## HF/α-MoO₃(010) adsorption system (3.1 molecules nm⁻², initially clean surface), surface area of 1.29 nm² per cell
r2SCAN+rVV10 results
remark: the slab may be too thin
ΔV_vac relative to the unmodified surface, referenced to the bulk-like potential in the slab interior: 0.04 eV

## removal of one hydrogen atom from an isolated RhH(CO)₄ molecule to leave Rh(CO)₄
r2SCAN-D4//ωB97X-D3(BJ) results
remark: not checked against measurements
bond dissociation energy at 0 K: 2.78 eV

## HF₂⁻-induced Si–N scission of Si(OSiH₃)(NH₂)₂-NHSiH₃ (SiON cluster model) in water, 1 M etchant, 3 more waters treated explicitly, associative channel
r2SCAN-D4/SMD//B3LYP-D4 results
remark: this method missed its lab check
G_rel of the reactant complex (RC) at 25 °C, with the infinitely separated reactants set to zero: 21.3 kJ/mol
ΔG‡(TS1) vs. separated reactants (Si–F formation, 25 °C): 34.6 kJ/mol
relative free energy ΔG of the adduct IM1 at 25 °C (separated reactants taken as zero): -40.3 kJ/mol
second-intermediate free energy referenced to the free reactants (adduct, 25 °C): 39.0 kJ/mol
relative free energy ΔG of the adduct INT3 at 25 °C with the separated reactants as reference: 3.5 kJ/mol
G_rel of the 4th TS (Si–N bond-breaking step, 25 °C, separated reactants as reference): 23.1 kJ/mol

## HF-modified H:Si₀.₅Ge₀.₅(100)-(2×1) (0.8 added HF/nm², originally one H per dimer atom), recoil ejection of F from the surface, F atom 0.76 Å below the topmost atom, with 1 F-Si bond to the surface, 8.212 eV recoil along the outward surface normal, 1.22 nm² cell, 0 K, single trajectory
r2SCAN molecular dynamics results
potential energy gained by the system at time 64.56 fs: 6.17 eV
potential energy gained by the system at time 81.06 fs: 6.25 eV

## 4H-SiC, W_{Si} center, Si_k site, net magnetic moment 0 μB when the charge is +2 and 1 μB when it is +1
HSE06 results
generalised configuration coordinate offset ΔQ between the +2 and +1 charge states: 0.69 amu^½ Å
largest shift in atomic position between the relaxed +2 and +1 charge states: 0.05 Å

## β-Si₃N₄, Au_{Si} center, charge +1, spin 1, about C1 symmetry, nucleus: Si with 4 N at 1.70 to 1.77 Å, 1.77 Å from the atom with the most spin
HSE06 results
spin-up minus spin-down electron count in the atom's Voronoi cell: 0.002 electrons
site-projected net spin of s character (PAW sphere): -0.002 electrons
p-projected spin magnetization within the atom's PAW sphere: -0.005 electrons
atomic d spin population ρd (PAW sphere): 0.004 electrons

## monoclinic HfO₂ in P2₁/c, no. 14, Te_{O} center, O site, CN = 4 (Hf), d_avg = 2.20 Å, M = 1 μB (q = +5), 0 μB (q = +4), metastable at q = +4
r2SCAN + one-dimensional multiphonon theory with HSE06 coupling results
remark: it has rearranged away from the named sites; one charge is never the lowest (negative U); an unsure charge correction; the host also self-traps holes; the repulsion is overstated; such values missed their lab check badly, and real capture can be far faster
direct NMP hole capture cross section, 300 K, charge state +4: 2.4e-24 cm²

## organosilicate glass (SiCOH) with two methyl groups to three Si (modelled as Si27C18O45H54), reaction Si-CH3 + HCl → Si-Cl + CH4 of one molecule with one Si-CH3 bond, at one 1.84 Å bond picked as typical, with the attacked Si bonded to 3 O and 1 C, and the leaving C to 3 H and 1 Si at angles of 107°, 112° and 113° to the bond
rev-vdW-DF2 on r2SCAN+rVV10 geometries results
remark: the same calculation in r2SCAN+rVV10 missed its lab check on reaction energies; the glass is a bond-switching model
E(reacted glass) + E(gas-phase by-product) − E(pristine glass) − E(gas-phase reactant): -0.99 eV

## one additional O atom incorporated in an amorphous Ta₃₆Si₁₄N₅₀ matrix, in one cell, at the highest saddle of the easiest endless path, with nearby atoms Si 1.67, Ta 2.02, Ta 2.08 Å away
r²SCAN results
remark: a learned potential made the glass
O net atomic charge (Bader partitioning): -1.46 e
est. partial vol. of O: 8.5 Å^3
largest displacement of any host atom (here Si): 1.07 Å

## reduced-density amorphous InGaZnO₄ (ρ = 5.24 g cm⁻³), In atom (neighbours O at 2.05, 2.08, 2.11, 2.24 and 2.26 Å; nearest metal In at 2.99 Å; 4.43 Å from the defect) at an O vacancy holding one H (charge 0; as H on metal; the missing O was bonded to 2 In and 2 Zn; nearest metals In at 1.8 Å, In at 2.2 Å, Zn at 2.3 Å, Zn at 2.5 Å and Ga at 4.0 Å)
HSE06 on r2SCAN geometries results
remark: a learned potential made the glass; this form is never the stable one in HSE06
spin-up minus spin-down s-electron count in the atomic PAW sphere: 0.002 electrons
p-projected spin density integrated over the atomic PAW sphere: 0.002 electrons
spin-up minus spin-down d occupation in the atom's PAW sphere: 0.001 electrons

## neutral C atom interacting with a neutral Xe atom in vacuum, different orbitals for different spins, lowest state found
scalar-relativistic r2SCAN results
net unpaired electron count at an internuclear distance of 0.15 Å: 0.00
net unpaired electron count at an internuclear distance of 0.2 Å: 0.00
net unpaired electron count at an internuclear distance of 0.25 Å: 0.00
net unpaired electron count at an internuclear distance of 0.3 Å: 0.00
net unpaired electron count at an internuclear distance of 0.35 Å: 0.00
net unpaired electron count at an internuclear distance of 0.4 Å: 2

## amorphous In-Ga-Zn oxide (In:Ga:Zn = 1:1:4), Zn atom (bonded to 4 O; 2.74 Å from the defect) at interstitial H (charge -1; as a hydroxyl; nearest metals Ga at 2.5 Å, Zn at 2.6 Å, Zn at 2.6 Å, In at 2.6 Å and Zn at 2.7 Å)
r²SCAN results
remark: such values missed their lab check; a learned potential made the glass; it may ionize in a larger cell; metals trap two of the electrons, and in HSE06 such forms are almost never as stable as charge +1
QCC C_Q for Zn-67: -14.7 MHz
asymmetry ηQ of the quadrupole coupling tensor: 0.56

## amorphous In₃GaZn₂O₈ capped with amorphous Al₂O₃, O atom (bonded to 1 Ga at 1.88 Å, 2 Zn at 1.95 to 2.05 Å and 1 In at 2.31 Å; 5.3 Å from the defect's centre; 6.9 Å into the amorphous In3GaZn2O8 from the interface) at an O vacancy with added 2 F (charge 0; 6.6 Å into the amorphous In3GaZn2O8 from the interface) in a stack
HSE06 results
remark: one small model of the interface; includes a wider rearrangement of the stack
q_IAO(O) in the ground state: -1.02 e

## GaAs, C_{As}–Hᵢ pair, C3v-symmetric defect, net charge 0
RPBE at r2SCAN's lattice results
C–H bond length at the defect (64-site supercell, single k-point): 1.112 Å

## two-step thermal ALD of Rh on Rh(211), with a (cyclopentadienyl)dicarbonylrhodium dose followed by a NH₃ dose, doses: 10 Pa for 2 s then 100 Pa for 10 s, with 5 s purges
a mean-field microkinetic model on rev-vdW-DF2 (worse than guessing on published processes) results
remark: this model missed its lab check; every site acts as a step edge in the model; the precursor already loosens a ligand as it lands; the model has no sink for the precursor's carbon, so any that stays limits growth; rests on which adsorbates are assumed to crowd each other; the precursor may go on decomposing, so the real window may end far lower; the film may be impure
T_low of the atomic layer deposition window, scanned from 50 to 400 °C: 375 °C

## ZrSi in Cmcm, no. 63, V_{Si} center
r2SCAN + transition-state theory with r2SCAN vibrations results
remark: this method missed its lab check on diffusion in compounds
log10 Dd ∥ a (defect diffusivity in cm²/s, T = 300 °C): -34.7

## Zn solute at the Σ9(114)[11̄0] STGB in bcc Mo, segregation site: most compressed Mo, boundary area per solute atom = 0.84 nm²
r²SCAN results
remark: this method missed its lab check
E_seg vs. substitutional solute in bulk Mo (E_seg < 0: segregation favored): -0.73 eV

## neutral Pd atom interacting with a neutral Sb atom in vacuum, energetically lowest electronic state obtained
scalar-relativistic r2SCAN results
energy of the next electron configuration found above the lowest at 0.35 Å separation: 0.35 eV
energy of the next electron configuration found above the lowest at 0.4 Å separation: 0.34 eV
energy of the next electron configuration found above the lowest at 0.45 Å separation: 0.92 eV
energy of the next electron configuration found above the lowest at 0.5 Å separation: 0.21 eV
energy of the next electron configuration found above the lowest at 0.7 Å separation: 0.58 eV
energy of the next electron configuration found above the lowest at 0.8 Å separation: 0.89 eV

## ZrN in Fm3̄m, no. 225, substrate-free layer, 0.65 nm thick, parallel to the (110) plane, thickness 4 ML, temperature 300 K, current direction [11̄0]
RPBE on rescaled r2SCAN geometries results
remark: not checked against measurements; functionals differ widely on its moments
ballistic conductance per unit width: 6.53 G₀/nm
ballistic Landauer conductance per cross-sectional area G/A: 0.775 ×10¹⁵ S/m²
ballistic conductance per area normalized to the bulk value: 0.696
conductivity ratio σ/σ_bulk assuming equal, constant relaxation times: 0.377
G↑/(G↑ + G↓) in the ballistic limit (↑ = majority spin): 62 %

## Cl at the coincidence interface of Cu(111) with Al-terminated wurtzite AlN(0001), one solute atom per 0.72 nm², matched at 13:9 surface cells, rotated by 13.9°, AlN strained by -2.2% and -2.2%
PBEsol results
remark: the same calculation in r2SCAN missed its lab check; an idealized interface, with no sites tried inside the AlN; the conductor would break within itself first
ΔW_sep per solute atom (Rice-Wang), solute on the Cu fracture surface, negative for embrittlement: -1.98 eV

## gaseous Ru(guan)2, guan: N,N'-diisopropyl-2-dimethylamidoguanidinato
r2SCAN-D4//PBE0-D3(BJ) results
triplet → BS singlet spin-state energy ΔE: 49.6 kJ/mol

## strontium- and germanium-codoped wurtzite GaN, with 16.7% and 16.7% of cation sites occupied, respectively, zero pressure, one Ga₃₂Sr₈Ge₈N₄₈ SQS, single-domain state
r2SCAN+rVV10 results
remark: not checked against measurements; linear only in small strains
elastic stiffness constant C11: 251 GPa
elastic stiffness constant C12: 112 GPa
elastic stiffness constant C13: 79 GPa
elastic stiffness constant C33: 214 GPa
elastic stiffness constant C44: 66 GPa

## YRu₂Si₂ in I4/mmm, no. 139, orientation-averaged, single crystal, diffuse surface scattering (p = 0)
PBEsol + a Boltzmann size-effect model results
remark: not checked against measurements; its bulk resistivity comes from a calculation that missed its lab check
electrical resistivity at T = 295 K for a square cross-section interconnect line with 5 nm width: 41.7 μΩ·cm
electrical resistivity at T = 295 K for a square cross-section interconnect line with 10 nm width: 28.5 μΩ·cm
electrical resistivity at T = 295 K for a square cross-section interconnect line with 20 nm width: 21.8 μΩ·cm
electrical resistivity at T = 295 K for a square cross-section interconnect line with 50 nm width: 18.0 μΩ·cm

## electron-impact ion-pair formation from gas-phase RuCl(CO)₄ producing RuCl(CO)₃⁻ and CO⁺
r2SCAN-D4//ωB97X-D3(BJ) results
remark: not checked against measurements
thermochemical threshold at 0 K: 12.13 eV